At the PBE level, BaAu in Pm-3m shows a net magnetization of 0.00 Bohr magnetons per atom.
According to PBE, Ti3W5Cu6 in P4/mmm has a maximum local magnetic moment of 0.60 μ_B, a magnetic polarization J of 0.06 T, an unsigned degree of spin polarisation at EF of 20 % and an energy advantage of parallel spin alignment over the best alternative arrangement of 0.0 meV per magnetic atom.
At the HSE06 level, Ba5(Se3)(HF2)2F6 in P1 shows a theoretical min. direct gap of 2.39 eV.
According to PBE, Zr2Be4H3 in P-6m2 has a formation energy per atom of -0.30 eV/atom.
At the PBEsol+DMFT at 600 K, paramagnetic level, Sr4Fe4O11 in I4/mmm (double counting: following, kelvin: 600) shows a PM-phase electronic gap within DMFT of 0.3 eV, a max. long-lived local moment mz (DMFT, PM phase) of 4.4 μ_B and a largest single-axis instantaneous local moment from dynamical mean-field theory of 4.50 μ_B.
According to r2SCAN+rVV10, BaFe2Cu4As2 in P4/mmm has a calculated density of 7.24 g/cc, a cohesive energy of the solid of 4.10 eV/atom and an electronic DOS g(EF) of 0.417 per eV per atom.
According to r2SCAN, Na3TiPt4 in I-43m has a V/N of 16.1 Å³/atom.
At the r2SCAN level, LiBaBe3F9 in R3 shows a formation energy per atom of -3.61 eV/atom.
According to HSE06, Bi2TcO5 in C2/c has a maximum local magnetic moment of 1.71 μ_B, a magnetic polarization J of 0.00 T and an energy advantage of parallel spin alignment over the best alternative arrangement of -47 meV per magnetic atom.
At the r2SCAN+U level, KTlCr2F6 in I422 shows a net magnetization of 0.00 Bohr magnetons per atom.
At the r2SCAN level, Na6(C2)(CN2)2 in C2/m shows a theoretical bandgap energy of 4.54 eV.
According to PBE, Ni3InH in P63/mmc (element: H) has a theoretical Eg (H fully extracted) of 0.00 eV.